Calculated properties

r²SCAN+D3(BJ) run on Hf3Pt2Se10 [C2/m], 2D sheet, layer number N = 1 finished: effective mass of electrons = 0.82 mₑ